DFT results

| crystal | symmetry | case | method | result |
|---|---|---|---|---|
| Ta₄Ru | #87 | (100) face, 10.8 Å film | HSE12s | average DOS within approximately ±0.2 eV of the Fermi level 0.500 states/eV per atom |
| RhPd₄Ni₄ | #139 | (110) face, 5.6 Å film | r2SCAN | average DOS within approximately ±0.2 eV of the Fermi level 1.037 states/eV per atom; spin polarization ratio near the Fermi energy -72.95 %; largest single-site spin moment (m_max) 1.030 μB |
| Zr3C2N | - | (10-10) film, about 8 Å thick ({211} on the underlying cubic axes) | LDA | average DOS within approximately ±0.2 eV of the Fermi level 0.613 states/eV per atom |
| VRh₈ | #139 | - | PBEsol | average DOS within approximately ±0.2 eV of the Fermi level 1.089 states/eV per atom; GH 166.8 GPa; Young's modulus (Voigt–Reuss–Hill average) 419.7 GPa; elastic stiffness c11 533.0 GPa; elastic stiffness c12 119.1 GPa; elastic stiffness c13 214.5 GPa |